Simulation summary

clean (010) face of orthorhombic NiSi (Pnma, shortest axis b), Si atom (bonded to 2 H and N, and to Ni of the surface) of intact adsorbed trisilylamine, θ = 0.89 nm⁻² by r²SCAN on r²SCAN+rVV10 geometries (remark: the thin slab distorts; the surface is metastable, as it has a lower form; partly dissociated, with a bond stretched by over 18%; at best metastable, as a reacted form is lower) -> atoms-in-molecules (AIM) charge on Si in the ground state 2.25 e, Bader charge on Si in the core-hole state, including the charge of the hole 1.35 e, ΔN$_{Bader}$ of the adsorbate (core-hole state minus ground state, overestimates charge transfer) 1.14
a-Al$_2$O$_3$ (7.2 OH/nm²), Si atom (in C3H9Si; bonded to 3 C, and to O of the surface) of the adsorbed product of the step O-H* + SiMe3(NMe2) → O-SiMe3* + HNMe2, θ = 0.90 nm⁻² by r²SCAN on r²SCAN+rVV10 geometries (remark: one small patch, and a learned potential made the glass; the surface is metastable, as it has a lower form; the product may have lower forms) -> atoms-in-molecules (AIM) charge on Si in the ground state 2.93 e, Bader charge on Si in the core-hole state, including the charge of the hole 2.26 e, ΔN$_{Bader}$ of the adsorbate (core-hole state minus ground state, overestimates charge transfer) 0.21
4H-SiC, P$_{C}$–F$_{C}$ center, 4H host, defect of charge 0 at the C site having 4 Si atoms 1.89 Å away by DFT-r2SCAN -> Bader effective charge of an individual Si atom at a distance of 1.6 Å from the defect center 1.75 e, Bader effective charge of an individual Si atom at a distance of 2.4 Å from the defect center 2.68 e, Bader effective charge of an individual C atom at a distance of 2.5 Å from the defect center -2.76 e, Si QTAIM charge (single atom, 2.5 Å from the defect centre, lower-valued of 2 site types there) 1.85 e, Bader charge on a single Si atom at 2.5 Å from the defect centre, the higher of 2 distinct values there 2.87 e, Bader effective charge of an individual C atom at a distance of 2.7 Å from the defect center -2.65 e
clean (-111) face of HfO$_2$ in the monoclinic phase, Si atom (in C6H16NSi; bonded to 2 H and N, and to O of the surface) of reacted SiH3(NiPr2) (split into C6H16NSi (on O) and H (on Hf)), θ = 0.76 nm⁻² by r²SCAN on r²SCAN+rVV10 geometries (remark: other products may be lower) -> atoms-in-molecules (AIM) charge on Si in the ground state 2.89 e, Bader charge on Si in the core-hole state, including the charge of the hole 2.49 e, ΔN$_{Bader}$ of the adsorbate (core-hole state minus ground state, overestimates charge transfer) 0.29